Computed values

DFT (r2SCAN) gives orthorhombic CrGe2 (chromium germanide) (Pnma) a ħω_p of 3.39 eV, an RMS Fermi velocity of 4.63 ×10⁵ m/s, a product of electrical resistivity ρ and carrier mean free path λ of 20.3 ×10⁻¹⁶ Ω m², a smallest intraband plasma frequency of 1.71 eV, a ħω_p (max) of 5.20 eV and a ρλ product along the best axis of 8.87 ×10⁻¹⁶ Ω m².
DFT (r2SCAN) gives RaCu2O2 (I41/amd) a me* (DOS) of 0.41 m_0, a 300 K effective density of conduction-band states NC of 6.7e+18 cm^-3, an energy of the next conduction band above the lowest one of 0.29 eV, a hole effective mass mh* of 1.2 m_0, a hole DOS effective mass of 1.7 m_0 and an effective density of states for holes at room temperature of 5.4e+19 cm^-3.